Simulation summary

r2SCAN+rVV10 predicts that Rh3/H-Si(111), with one H on every top Si atom (putative global minimum, including any reaction with the surface) (remark: an atom lies within the surface; the lowest form lies wholly beneath the top layer; it reacts with the surface, and a lower structure may well be missing) has a closest contact with a surface Si atom of 2.32 Å.